First-principles data

[rev-vdW-DF2] reaction Ru(dmbd)(CO)3* → Ru(dmbd)(CO)2* + CO* on Ru(0001) precovered with 7.5 H per nm², 1.59 nm² cell, dmbd: 2,3-dimethylbutadiene: Ru-O bond length in the transition state (breaking bond) = 3.14 Å, ν‡ (magnitude of the imaginary frequency, fixed slab) = 63 cm-1, transition-state net Bader charge of the adsorbate = -0.87 e, ZPE(TS) − ZPE(reactant state) = -0.04 eV